Calculated properties

Formula  Case  Functional  Remark  Result
gaseous GaMe2(OSiH3)  name: dimethyl(siloxo)gallium  binary-encounter-Bethe (BEB) theory on Hartree-Fock orbitals with an ωB97M-V threshold  not checked against measurements  electron-impact total ionization cross section (TICS) at 10 eV 0.00713 Å²; electron-impact total ionization cross section (TICS) at 12 eV 0.280 Å²; electron-impact total ionization cross section (TICS) at 15 eV 1.37 Å²; electron-impact total ionization cross section (TICS) at 20 eV 4.59 Å²; electron-impact total ionization cross section (TICS) at 30 eV 9.17 Å²; electron-impact total ionization cross section (TICS) at 50 eV 13.0 Å²
trimethylsilylated α-cristobalite SiO2(101) (2.4 OSiMe3/nm², 2.4 OH/nm²)  C atom (in C7H6O; bonded to H, O and C, and to C of the surface) of reacted benzaldehyde (turned into C8H9O (with CH3 from the slab, on Si)), coverage 0.61 per nm²  PBEsol ΔSCF on r2SCAN+rVV10 geometries  its lab check passed, but had no case like this; one of several forms of this termination; other products may be lower  carbon 1s ionisation energy referred to the adsorbate-free surface's vacuum level after calibration against a single measured line 291.33 eV